Computed values

With r²SCAN+rVV10, we obtain for an N atom (bonded to 5 Ta of the surface) of reacted NF3 (split into N (on Ta) and 3 × F (on Ta)) on bare Ta(110) (coverage 0.81 per nm²) (remark: other products may be lower) a min. N-Ta bond length (to surface) of 1.98 Å, a longest N–Ta bond length to the surface of 2.34 Å and a height along the surface normal, measured from the adsorbate-free slab's topmost heavy atom of 0.2 Å.